Calculated properties

crystal  case  theory  remark  result
monolayer AlSe (GaSe type) on monolayer PtSe2, parallel-stacked, AbC BccB  sites lettered from the bottom, anions in capitals, strained to a common lattice  HSE06-D3(BJ) on r²SCAN+rVV10 geometries  not checked against measurements; sensitive to the layer spacing, which this method didn't relax  energy relative to AbC AbbA stacking 9.91 meV per unit cell
TS-1 of the aqueous oxidation of the Si–Ge bond of Si(GeH3)(OH)2–GeH3 (cluster representing SiGe) by HO2⁻  1 further explicit water, etchant at 1 mol/L, multistep oxidation; at this point: Si-O forms  B3LYP-D4/C-PCM  -  Si-Ge distance (bond to the leaving group) 2.398 Å; magnitude of the imaginary frequency 133 cm-1; Si-O distance (forming bond) 2.360 Å; angle between the forming bond and the bond to the leaving group 75 degrees